a-InGaZnO4, O atom (neighbours Ga at 1.89 Å (which has 4 O), Zn at 1.98 Å (4 O), Zn at 2.07 Å (4 O), In at 2.24 Å (5 O); 3.23 Å from the defect) at an O vacancy (charge +2; the missing O was bonded to 1 In, 1 Ga and 1 Zn; nearest metals Zn at 2.0 Å, Ga at 2.3 Å, In at 2.5 Å, Ga at 3.1 Å and Ga at 3.3 Å) by LAK with a full core hole on r2SCAN geometries (remark: such values missed their lab check; a learned potential made the glass) => chemical shift of the O K absorption edge onset vs. the same atom with the defect absent 0.26 eV, O K-edge absorption centroid shift relative to the same atom without the defect 0.00 eV